Calculated properties

With LC-ωPBE-D3(BJ)/SMD//B3LYP-D4, we obtain for the aqueous cleavage of the Ga-O bond of [Ga(OH)3-OSi(OH)3]⁻ (a cluster model of a silicate of Ga) by HF2⁻ (3 further explicit waters, etchant at 1 mol/L, a path on which the metal first binds the new group) (remark: this method missed its lab check; the change with temperature is unreliable; continuum solvation is poor at so high a charge; the metal has fewer neighbors than in many solids, so may react far more easily than its film; the metal may hold too few waters; ωB97M-V's barriers on metals are below measured ones; forms with a further bridge, which can be much lower, were left out) a decadic logarithm of the Eyring–Polanyi rate per bond in s⁻¹ at 80 °C with etchant at 1 mol dm⁻³ of 4.6. With r2SCAN-D4/SMD//B3LYP-D4, we obtain for Al-F bond breaking in AlF2(H2O)3-F (etchant: HF, solvent: water) (3 extra explicit H2O, [etchant] = 1 M, incoming ligand coordinates to the metal first) (remark: this method missed its lab check; the change with temperature is unreliable; ωB97M-V's barriers on metals are below measured ones) a decadic logarithm of the Eyring–Polanyi rate per bond in s⁻¹ at 80 °C with etchant at 1 mol dm⁻³ of 8.0. Calculations on the aqueous cleavage of the Si-O bond of Si(OH)F2-OH by HF (3 further explicit waters, etchant at 1 mol/L, associative path) with DLPNO-CCSD(T)/CBS//B3LYP-D4 plus ωB97M-V/SMD solvation (remark: this method missed its lab check; the change with temperature is unreliable) yield a decadic logarithm of the Eyring–Polanyi rate per bond in s⁻¹ at 80 °C with etchant at 1 mol dm⁻³ of 5.6. With LC-ωPBE-D3(BJ)/SMD//B3LYP-D4, we obtain for the aqueous cleavage of the Sn-O bond of Sn(OH)3-OIn(OH)2(H2O) (a cluster model of an oxide of In, Ga, Zn or Sn, such as IGZO or ITO) by oxalic acid (3 extra explicit H2O, [etchant] = 1 M, incoming ligand coordinates to the metal first) (remark: this method missed its lab check; the change with temperature is unreliable; the metal has fewer neighbors than in many solids, so may react far more easily than its film; the metal may hold too few waters; ωB97M-V's barriers on metals are below measured ones; forms with a further bridge, which can be much lower, were left out) a decadic logarithm of the Eyring–Polanyi rate per bond in s⁻¹ at 80 °C with etchant at 1 mol dm⁻³ of 2.4.